We ran DFT (r2SCAN) on a Ga atom (bonded to 4 O; 3.31 Å from the defect) at interstitial H (charge -1; as H on metal; nearest metals Zn at 1.7 Å, Zn at 1.7 Å, Zn at 2.8 Å, Zn at 3.1 Å and Ga at 3.2 Å) in amorphous Ga-Zn oxide (Ga:Zn = 1:1) (remark: not checked against measurements; a learned potential made the glass; usually not the lowest form at this charge; without the cell's charged background, about 0.2 eV higher per unit of positive charge; with the core hole its sign may differ) and found that its initial-state Ga 1s binding-energy shift (relative to its element's mean in the defect-free film) is -0.50 eV and its initial-state Ga 1s binding-energy shift (relative to the same atom without the defect) is -0.21 eV.